Simulation summary

r2SCAN+rVV10 run on HCHO on mono-Cl-terminated Si(100)-(2×1), both dimer atoms carrying one Cl each, molecular adsorption, coverage 0.85 nm⁻² (remark: at best metastable, as a reacted form is lower in r2SCAN+rVV10) finished: closest nonbonded contact between adsorbate C and surface Cl = 3.28 Å, largest change in C-O bond length on adsorption = 0.002 Å, largest change in C-H bond length on adsorption = 0.001 Å